Calculated properties

An N atom (in C8H19N2Si; bonded to C and Si, and to Si of the surface; N-C 1.49 Å, N-Si 1.75 Å, N-surface Si 1.71 Å) of reacted SiH2(NHtBu)2 (split into C8H19N2Si (on N and Si), H (on Si) and 2 × H (on N)) on clean (0001) surface of β-Si3N4 (surface concentration Γ = 0.67 nm⁻²) was studied in r2SCAN on r2SCAN+rVV10 geometries (remark: the surface is metastable, as it has a lower form; other products may be lower), where its Bader charge on N in the ground state equals -1.95 e, its final-state partial charge on N from Bader analysis, including the charge of the core hole equals -1.54 e and its adsorbate Bader electron gain in the core-hole state (overstates charge transfer) equals 0.25.
Within r²SCAN, diffusion of interstitial N in hexagonal titanium aluminum carbide (Ti2AlC) (P6_3/mmc, #194) (N adjacent to 1 C at the highest saddle of the three-dimensional diffusion path, with host C shifted out of lattice positions) is found to have a Bader charge on N of -1.56 e and a V_Bader(N) of 9.9 Å3.
Au substituting for Al (AuAl) in wurtzite aluminium nitride (P6_3mc, #186) (defect charge of -2) was studied in r²SCAN, where its Bader charge of one N atom 2.2 Å from the defect center equals -2.16 e, its mean Bader charge on 3 N atoms at 2.3 Å from the defect centre equals -2.18 e, its Bader charge of one Al atom 2.9 Å from the defect center equals 2.40 e, its mean Bader charge on 2 Al atoms at 3.0 Å from the defect centre equals 2.40 e, its mean Bader charge on 6 Al atoms at 3.1 Å from the defect centre equals 2.40 e and its Bader charge of one Al atom 3.2 Å from the defect center equals 2.40 e.
Within r2SCAN on r2SCAN+rVV10 geometries, an N atom (in C6H4N3; bonded to 2 N, and to Hf of the surface) of reacted benzotriazole (split into C6H4N3 (on Hf) and H (on O)) on bare, unpassivated (-111) surface of the monoclinic polymorph of HfO2 (surface concentration Γ = 0.76 nm⁻²) (remark: other products may be lower) is found to have a Bader charge on N in the ground state of -0.26 e, a final-state partial charge on N from Bader analysis, including the charge of the core hole of -0.50 e and an adsorbate Bader electron gain in the core-hole state (overstates charge transfer) of 0.20.